DFT results

Compound	Theory	Minimum adatom–Zr distance in the ground-state adsorption geometry [Å]	Δz from the clean surface's topmost atom, at the most stable binding site [Å]	Adatom local spin magnetic moment, magnitude, by Hirshfeld analysis at the energetically most favourable site [μB]	ΔE_hcp-fcc [eV]
individual Ag atom on the (0001) surface of Zr	PBEsol	2.84	2.08	0.00	0.045